amorphous Al2O3 with 7.2 OH/nm², GaCl3 adsorbed, 1.11 nm² of surface per supercell by transition-state theory on rev-vdW-DF2//r2SCAN+rVV10 (remark: not checked against measurements; includes a surface proton's move; one patch of a glass that a learned potential made; the slab has a lower form) => Arrhenius activation energy of molecular desorption (250 °C) 1.72 eV, log10 of the rate constant of molecular desorption in s⁻¹ (150 °C) -3.3, log10 of the rate constant of molecular desorption in s⁻¹ (250 °C) 0.7, log10 of the rate constant of molecular desorption in s⁻¹ (350 °C) 3.3, log10 of the rate constant of molecular desorption in s⁻¹ (450 °C) 5.2
gaseous InMe⁻, doublet, anion of: methylindium by ωB97X-D3(BJ) (remark: more diffuse functions might bind the anion more) => In-C distance 2.281 Å
Ni adatom on Ni-terminated δ-Ni2Si(100), non-reconstructed surface, lowest-γ termination by PBEsol + transition-state theory with r2SCAN vibrations (remark: the same calculation in r2SCAN missed its lab check on pure metals' adatoms) => log10 of the defect's own diffusion coefficient in cm²/s at 300 °C (along [010]) -12.0, log10 of the surface mass-transport diffusivity δD in cm³/s at 100 °C (along [010], stoichiometric crystal) -31.3, log10 of the surface mass-transport diffusivity δD in cm³/s at 300 °C (along [010], stoichiometric crystal) -23.8, log10 of the surface mass-transport diffusivity δD in cm³/s at 400 °C (along [010], stoichiometric crystal) -21.7
[Y(HO2)(OH)(H2O)5]⁺(aq), distorted dodecahedral, singlet, ligand bound by 1 O and 1 OH, protonated at coordinated O; ligand, in any protonation state: peroxide by B3LYP-D4/C-PCM with no outer waters => O-H bond length of the most positive H 0.971 Å, zero-point energy 384.4 kJ/mol, coordination number of Y 8
amorphous In-Ga-Zn-O (In:Ga:Zn = 5:1:3), H atom (neighbours In at 1.89 Å (which has 5 O), In at 1.93 Å (5 O), In at 2.31 Å (5 O); nearest O at 2.53 and 2.57 Å) at an O vacancy holding one H (charge +1; as H on metal; the missing O was bonded to 3 In and 1 Zn; nearest metals Zn at 1.6 Å, In at 2.1 Å, In at 2.6 Å, Zn at 3.0 Å and In at 3.0 Å) by r²SCAN (remark: such values missed their lab check, which had only other elements; a learned potential made the glass) => quadrupole coupling C_Q of ²H 0.038 MHz, field-gradient asymmetry η 0.51
β-Si3N4(0001) with surface group densities of 6.0 nm⁻² (OH) and 6.0 nm⁻² (NH), MoO2Cl2 adsorbed on a full inhibitor layer of (dimethylamino)trimethylsilane (bound by SiMe3(NMe2) + H* → SiC3H9* + C2H7N; 2.0 per nm²), lateral cell area 1.50 nm², under 10 Pa of gas by transition-state theory on rev-vdW-DF2//r2SCAN+rVV10 (remark: not checked against measurements; the slab has a lower form; with estimated vibrations) => log10 of the equilibrium fractional coverage by the intact molecule, ignoring reactions (400 °C) -11.2
methylated amorphous SiO2 with 2.8 Si-CH3/nm² and 1.4 OH/nm² (model of SiOCH), reaction C3H9Si* + NH3 → C3H11NSi + H* at a full inhibitor layer of (dimethylamino)trimethylsilane (bound by SiMe3(NMe2) + H* → SiC3H9* + C2H7N; 0.7 per nm²), lateral cell area 1.45 nm², under 10 Pa of gas by transition-state theory on HSE06-D3(BJ)//r2SCAN+rVV10 (remark: r2SCAN+rVV10 missed its lab check on layers' densities and losses; one patch of a glass that a learned potential made; the slab may have a lower form) => log10 of the net rate per site in s⁻¹, ignoring competing reactions (150 °C) -14.0, log10 of the net rate per site in s⁻¹, ignoring competing reactions (250 °C) -11.2, log10 of the net rate per site in s⁻¹, ignoring competing reactions (350 °C) -9.4, log10 of the net rate per site in s⁻¹, ignoring competing reactions (450 °C) -8.0
amorphous In-Ga-Zn oxide (In:Ga:Zn = 1:3:2), Zn atom (bonded to 4 O; 3.25 Å from the defect) at interstitial H (charge -1; as a hydroxyl; nearest metals Ga at 2.3 Å, Zn at 2.6 Å, Ga at 2.7 Å, Zn at 2.9 Å and Zn at 3.3 Å) by LAK on r2SCAN geometries (remark: such values missed their lab check; a learned potential made the glass; metals trap two of the electrons, and in HSE06 such forms are almost never as stable as charge +1) => quadrupole coupling C_Q of ⁶⁷Zn 41.1 MHz
cyclo[CH2CH2CH2CH2CH2]_ads → cyclo[CH2CH2CH2CH2CH]_ads + H_ads at the molybdenum (110) surface by harmonic transition-state theory on rev-vdW-DF2 (remark: this method missed its lab check on barriers) => log10 of the forward rate constant in s⁻¹ (200 °C) 7.0, log10 of the forward rate constant in s⁻¹ (300 °C) 7.9, log10 of the forward rate constant in s⁻¹ (400 °C) 8.5, log10 of the backward rate constant in s⁻¹ (300 °C, per site at unit coverages) 1.9, log10 of the reaction probability per collision from the gas (300 °C) -3.2
cyclo[CH2CHCHCHCHCH] adsorbed on N/Ti-terminated TiN(100) by r2SCAN+rVV10//rev-vdW-DF2 (remark: the same calculation in rev-vdW-DF2 missed its lab check) => formation energy (against CH4(g) and H2(g)) 6.32 eV
isolated neutral Zr–Te atom pair, zero of energy at infinitely separated atoms, lowest electronic state obtained by scalar-relativistic r2SCAN (remark: not checked against measurements; r2SCAN's free Zr atom has a configuration that isn't the lowest in CCSD(T)) => interaction energy (1.1 Å apart) 170.2 eV, interaction energy (1.2 Å apart) 116.1 eV, interaction energy (1.3 Å apart) 79.11 eV, interaction energy (1.4 Å apart) 53.71 eV, interaction energy (1.5 Å apart) 35.94 eV, interaction energy (1.6 Å apart) 23.84 eV
amorphous In-Ga-Zn-O (In:Ga:Zn = 5:1:6), O atom (bonded to 2 In and 2 Zn; 3.52 Å from the defect) at an O vacancy (charge 0; the missing O was bonded to 1 In and 3 Zn; nearest metals In at 1.5 Å, Zn at 1.5 Å, Zn at 2.4 Å, Zn at 2.9 Å and In at 3.5 Å) by r²SCAN (remark: such values missed their lab check; a learned potential made the glass; it may ionize in a larger cell) => quadrupole coupling C_Q of ¹⁷O 2.91 MHz, field-gradient asymmetry η 0.10